Simulation summary

triclinic ordered ZnAl<sub>0.25</sub>In<sub>0.75</sub>NO (P1) by HSE06 (remark: doubtful: it includes the strain energy of another functional's geometry) -> energy of mixing ΔE<sub>mix</sub> (reference states: ZnAlNO and ZnInNO, both in space group Pca21) 14.01 meV per atom
triclinic ordered ZnAl<sub>0.75</sub>In<sub>0.25</sub>NO (P1) by N12-SX (remark: doubtful: it includes the strain energy of another functional's geometry) -> energy of mixing ΔE<sub>mix</sub> (reference states: ZnAlNO and ZnInNO, both in space group Pca21) 17.04 meV per atom